Simulation summary

When a substitutionally disordered alloy of Y₀.₆₂₅Gd₀.₃₇₅VO₄ [I4₁/amd, tetragonal] is calculated with r²SCAN, the mixing energy is 0.6 meV atom⁻¹, the Ω (regular solution model) is 0.015 eV per shared site and the net spin magnetic moment per atom is 0.00 μB/atom.